{"compound": "RbPbPaS4", "space_group": "Imma", "method": "r²SCAN+rVV10", "4p orbital population per Rb atom (occupied states)": 6.0, "centroid of the occupied Rb 4p PDOS (E_VBM = 0) [eV]": -10.34, "6s orbital population per Pb atom (occupied states)": 1.9, "centroid of the occupied Pb 6s PDOS (E_VBM = 0) [eV]": -6.65, "6p orbital population per Pb atom (occupied states)": 1.5, "6d orbital population per Pa atom (occupied states)": 2.7}
{"compound": "Cu3TeS", "space_group": "P2_1/m, #11", "method": "r²SCAN+rVV10", "3d orbital population per Cu atom (occupied states)": 9.7, "mean energy of the filled copper 3d states measured from the Fermi level [eV]": -2.63, "5s orbital population per Te atom (occupied states)": 1.8, "mean energy of the filled tellurium 5s states measured from the Fermi level [eV]": -12.00, "5p orbital population per Te atom (occupied states)": 4.7, "mean energy of the filled tellurium 5p states measured from the Fermi level [eV]": -3.75}
{"compound": "V6RhAl", "space_group": "Pm-3, #200", "method": "DFT-r2SCAN", "3d orbital population per V atom (occupied states)": 4.0, "mean energy of the filled vanadium 3d states measured from the Fermi level [eV]": -1.68, "4d orbital population per Rh atom (occupied states)": 8.2, "mean energy of the filled rhodium 4d states measured from the Fermi level [eV]": -3.76, "3p orbital population per Al atom (occupied states)": 2.6, "mean energy of the filled aluminum 3p states measured from the Fermi level [eV]": -3.00}
{"compound": "Mn14FeCo", "space_group": "P4/mmm, #123", "method": "DFT-r2SCAN", "3d orbital population per Mn atom (occupied states)": 5.6, "mean energy of the filled manganese 3d states measured from the Fermi level [eV]": -3.24, "3d orbital population per Fe atom (occupied states)": 6.8, "mean energy of the filled iron 3d states measured from the Fermi level [eV]": -2.40, "3d orbital population per Co atom (occupied states)": 7.9, "mean energy of the filled cobalt 3d states measured from the Fermi level [eV]": -2.12}